Computed values

With PBEsol at r2SCAN's lattice, we obtain for a pair made of a Si atom occupying an Al lattice site and a Be atom occupying an Al lattice site in AlAs (charge 0, Cs symmetry) an average Be–As bond length (4 bonds of the defect Be, 64-site supercell, single k-point) of 2.295 Å and an average Si–As bond length (4 bonds of the defect Si, 64-site supercell, single k-point) of 2.406 Å.